Simulation summary

β-Si3N4(10-10) with 4.5 NH2 and 4.5 NH per nm², etch step (*N)Si(OH)3 + H2O(g) → *NH + Si(OH)4(g) (H2O breaking the last Si-N back bond; once the site has reacted with 2 H2O; the site also has a dative bond to *NH2), 1.32 nm² cell; r²SCAN+rVV10 (remark: this method missed its lab check on barriers; a barrierless path may exist; a higher saddle may lie on the way; a lower path may exist); activation barrier relative to the adsorbed reactants 1.15 eV; TS energy relative to isolated reactants 0.40 eV; backward activation energy Ea,b (adsorbed products as reference) 2.04 eV; overall reaction barrier, taken as the greatest climb from any state to a later one on the energy profile including desorption 1.43 eV
bare m-HfO2(-111), reaction WF5* → WF4* + F* (further dissociation; following WF6 → WF5* + F*; the grafted W is bonded to two O of the surface), slab model with a 1.31 nm² lateral cell; rev-vdW-DF2//r²SCAN+rVV10 (remark: not checked against measurements; the saddle may be that of another motion); Ea 0.22 eV; activation energy for the back reaction 1.00 eV; overall barrier height, largest energy difference between any state and a later, higher one 0.22 eV
α-cristobalite SiO2(101) surface with 4.9 OCH3 groups per nm², etch step (*O)3Si(OCH3) + HF(g) + NH3(g) → (*O)2SiF(OCH3) + *OH + NH3(g) (HF breaking the Si-O back bond, with NH3 as the proton's relay), simulation box with 1.63 nm² in-plane area; HSE06-D3(BJ)//r²SCAN+rVV10 with a ωB97M-V cluster correction (remark: r2SCAN+rVV10 missed its lab check on barriers); activation barrier relative to the adsorbed reactants 1.00 eV; TS energy relative to isolated reactants 0.01 eV; reverse energy barrier ΔE‡ relative to an intermediate 0.15 eV
slab of Ge(111) whose top-layer atoms are each capped with one H, etch step (*Ge)3Ge(CH3) + H2O(g) → (*Ge)2Ge(CH3)(OH) + *GeH (H2O breaking the Ge-Ge back bond), simulation box with 1.25 nm² in-plane area; r²SCAN+rVV10 (remark: this method missed its lab check on barriers); activation barrier relative to the adsorbed reactants 2.07 eV; TS energy relative to isolated reactants 1.94 eV; energy barrier for the reverse reaction 0.99 eV; ΔE‡_overall (maximum of Ej − Ei with state j after state i) 2.07 eV
bare InAs(110), reaction ZnEt2 → ZnEt* + Et* (dissociative adsorption), 1.57 nm² cell; rev-vdW-DF2//r²SCAN+rVV10 (remark: r2SCAN+rVV10 missed its lab check on barriers); activation barrier relative to the adsorbed state 0.37 eV; ETS relative to separated reactants -0.32 eV; activation energy for the back reaction 0.64 eV; overall barrier height, largest energy difference between any state and a later, higher one 0.37 eV
otherwise adsorbate-free Si(001)-(2×1), reaction SiHCl2* → SiHCl* + Cl* (decomposition of an adsorbed fragment; the group's Cl moves to a surface Si atom that is three or more bonds from its site, and its Si atom bonds to a surface Si atom that is two bonds from its site) at the two atoms of one dimer (Si-SiHCl2 and Si-H), slab model with a 2.36 nm² lateral cell; RPBE//r²SCAN+rVV10 (remark: r2SCAN+rVV10 missed its lab check on barriers; a state with two lone dangling bonds may have a lower, spin-polarized form; the reference surface relaxed to a lower form); Ea 0.71 eV; activation energy for the back reaction 1.02 eV
4H-SiC(0001), with one H on each top Si atom, etch step (*C)3Si• + HCl(g) → (*C)3SiCl + H(g) (the dangling bond taking Cl from HCl), 0.98 nm² cell; HSE06-D3(BJ)//r²SCAN+rVV10 (remark: this method missed its lab check on barriers; on the hexagonally stacked one of this polytype's two terraces; semilocal DFT tends to lower or remove radicals' barriers); activation barrier relative to the adsorbed reactants 0.38 eV; TS energy relative to isolated reactants 0.21 eV; backward activation energy Ea,b (adsorbed products as reference) 0.63 eV; overall reaction barrier, taken as the greatest climb from any state to a later one on the energy profile including desorption 0.38 eV
otherwise clean 2×2 reconstruction of the InP(111)A face, reaction AsH2C(CH3)3(g) + Cl* → AsHC(CH3)3* + HCl(g) (exchange with a surface group; the molecule's H atom bonds to the surface group's Cl atom, and the rest of the molecule stays on the surface) at a surface In atom, neighbouring P capped by H, 1.80 nm² simulation cell; r²SCAN+rVV10 (remark: not checked against measurements); activation barrier relative to the adsorbed state 1.35 eV; ETS relative to separated reactants 0.42 eV; energy barrier of the reverse surface reaction, from adsorbed products 0.01 eV; energetic span of the reaction path, desorption included (largest rise from any state to a later one) 1.62 eV
otherwise unpassivated GaAs(110) surface, reaction PH3(g) + Cl* → PH2* + HCl(g) (exchange with a surface group; the molecule's H atom bonds to the surface group's Cl atom, and the rest of the molecule stays on the surface) at a surface Ga atom, neighbouring As capped by H, 1.35 nm² simulation cell; RPBE//r²SCAN+rVV10 (remark: not checked against measurements; a lower path may exist; the barrier may be largely the molecule's release from another site); activation barrier relative to the adsorbed state 1.37 eV; ETS relative to separated reactants 1.04 eV; energy barrier of the reverse surface reaction, from adsorbed products 0.07 eV; energetic span of the reaction path, desorption included (largest rise from any state to a later one) 1.37 eV
Si0.5Ge0.5(100)-(2×1), with one Cl on each dimer atom, etch step (*GeCl)(*Si)2SiCl + Cl(g) → (*Si)2SiCl2 + *GeCl• (Cl• breaking the Si-Ge dimer bond, from the Si side), at a site where one Si atom starts bonded to Cl at 2.05, Si at 2.35, Si at 2.36, Ge at 2.47 Å, 1.22 nm² cell; r²SCAN+rVV10 (remark: this method missed its lab check on barriers; no saddle was found; one random arrangement of the alloy; semilocal DFT tends to lower or remove radicals' barriers; the barrier from the intact adsorbed state is unknown); reaction barrier with respect to the path's starting point 0.00 eV
amorphous-phase Al3O3N, reaction Al-N + NH3 → Al-NH2 + H-N of one molecule with one Al-N bond, at a representative 1.91 Å Al–N bond, with the attacked Al coordinated by 1 O and 3 N, and the leaving N by 4 Al at 87°, 113° and 114° to that bond; r²SCAN+rVV10 (remark: barely checked against measurements; a learned potential made the glass; other bonds change too; probably about 0.2 eV too low, to judge by coupled cluster on molecules; the search is unsure in glasses with a metal; includes the molecule's move from another atom, where it may react more easily; the attacked bond doesn't fully break); reaction barrier measured from the molecule's most stable state beside the bond 1.48 eV
hydroxylated α-Al2O3(0001), with 15.3 bridging OH per nm², reaction O-H* + B(NMe2)3 → O-B(NMe2)2* + HNMe2 (first ligand exchange), 1.37 nm² cell; rev-vdW-DF2//r²SCAN+rVV10 (remark: r2SCAN+rVV10 missed its lab check on barriers); energy barrier relative to the adsorbed reactants 1.80 eV; TS energy relative to isolated reactants 1.11 eV; reverse energy barrier from the product state before desorption 1.20 eV; overall barrier for reaction and desorption, taken as the largest uphill energy difference from any earlier to any later state 1.80 eV